Simulation summary

According to r2SCAN+rVV10, the etch step (*O)3Si(NH2) + HCl(g) → (*O)3SiCl + NH3(g) (HCl replacing NH2) on (101) face of α-cristobalite SiO₂ carrying 4.9 NH₂ per nm² (1.63 nm² surface cell) (remark: the saddle covers only a later part of the step; the surface is metastable, as it has a lower form) has a Si-Cl distance at the transition state (a bond that the reaction forms) of 2.08 Å, a N-H distance at the transition state (a bond that the reaction forms) of 1.01 Å, a Cl-H distance at the transition state (a bond that the reaction breaks) of 2.60 Å and a Si-N distance at the transition state (a bond that the reaction breaks) of 2.90 Å.

According to r2SCAN+rVV10, the etch step (*N)SiCl3 + HCl(g) → *NH + SiCl4(g) (HCl breaking the last Si-N back bond; once the site has reacted with 2 HCl) on β-Si₃N₄(0001) surface with 6.0 Cl atoms and 6.0 NH groups per nm² (1.50 nm² surface cell) (remark: includes the strain of a crowded layer) has a Si-Cl distance at the transition state (a bond that the reaction forms) of 3.13 Å, a N-H distance at the transition state (a bond that the reaction forms) of 1.45 Å, a Cl-H distance at the transition state (a bond that the reaction breaks) of 1.49 Å, a Si-N distance at the transition state (a bond that the reaction breaks) of 1.84 Å and a lower bound on the transition state's imaginary frequency of 649 cm-1.